{"compound": "Ba6 Ge2 N1 O1", "space_group": "P2₁/c", "method": "r2SCAN+rVV10", "g(EF) [per eV per atom]": 0.74}
{"compound": "Cd2 Ga1 Pd1", "space_group": "P6₃/mmc", "method": "r2SCAN meta-GGA", "g(EF) [per eV per atom]": 0.23}
{"compound": "Sr2Cu3AuGe4", "space_group": "P-4m2", "method": "r2SCAN meta-GGA", "g(EF) [per eV per atom]": 0.38}
{"compound": "WCo3", "space_group": "Pmmn", "method": "r2SCAN meta-GGA", "g(EF) [per eV per atom]": 0.68}
{"compound": "Ag3 Al1 Ga1", "space_group": "Cmcm", "method": "r2SCAN meta-GGA", "g(EF) [per eV per atom]": 0.24}
{"compound": "ScCo3Si2", "space_group": "P6/mmm", "method": "r2SCAN meta-GGA", "g(EF) [per eV per atom]": 0.41}
{"compound": "Al3 Au2 Ni1 Sc2 Zr1", "space_group": "Amm2", "method": "r2SCAN meta-GGA", "g(EF) [per eV per atom]": 0.56}
{"compound": "Co2 K1 S2", "space_group": "I4/mmm", "method": "r2SCAN meta-GGA", "g(EF) [per eV per atom]": 0.37}
{"compound": "Ir1 Zr2", "space_group": "Pnma", "method": "r2SCAN meta-GGA", "g(EF) [per eV per atom]": 0.77}
{"compound": "Mn5 Sb4", "space_group": "I4/m", "method": "r2SCAN meta-GGA", "g(EF) [per eV per atom]": 0.31}
{"compound": "Co2 Ga1 Zr1", "space_group": "P6₃/mmc", "method": "r2SCAN meta-GGA", "g(EF) [per eV per atom]": 0.57}
{"compound": "Al9 Ni3 Sc2", "space_group": "C2/c", "method": "r2SCAN meta-GGA", "g(EF) [per eV per atom]": 0.41}
{"compound": "CrPd2Cu2", "space_group": "C2/m", "method": "r2SCAN meta-GGA", "g(EF) [per eV per atom]": 0.41}
{"compound": "SrAg4Al6", "space_group": "P-6m2", "method": "r2SCAN meta-GGA", "g(EF) [per eV per atom]": 0.27}
{"compound": "Sr2Cu4Ga3Ge", "space_group": "P-4m2", "method": "r2SCAN meta-GGA", "g(EF) [per eV per atom]": 0.41}
{"compound": "Co3 O8 Te1", "space_group": "R3̄m", "method": "r2SCAN+U+rVV10", "g(EF) [per eV per atom]": 0.039}